- amorphous HfO₂ with 6.7×10¹⁴ OH/cm², reaction [C6H6N]* + Hf(OiPr)4 → OiPr* + [C6H6N]Hf(OiPr)3 (Hf(OiPr)4 = tetraisopropoxohafnium) at a full inhibitor layer of aniline (bound by aniline + OH* → C6H6N* + H2O; 4.2 per nm²), less one molecule per cell,, at a gas pressure of 10 Pa, in a 1.19 nm² simulation cell: transition-state theory on ωB97M-V//r2SCAN+rVV10 (remark: not checked against measurements; crowded by its periodic images; from a constrained structure, not a true saddle; in the adsorbed product the ligand only bridges to the surface; one patch of a glass that a learned potential made; the separated products may be too high; with estimated vibrations) log10 of the net rate per site in s⁻¹ at 150 °C, ignoring competing reactions -0.3, log10 of the net rate per site in s⁻¹ at 250 °C, ignoring competing reactions -0.1, log10 of the net rate per site in s⁻¹ at 350 °C, ignoring competing reactions -0.9